With RPBE on rescaled PBEsol geometries, we obtain for the (243) surface of Cu in Fm-3m (unreconstructed, vicinal to (111)) (remark: not checked against measurements) a work function of 4.28 eV. Experiment gives Cu (Fm-3m) a work function of 4.48 eV (clean surface).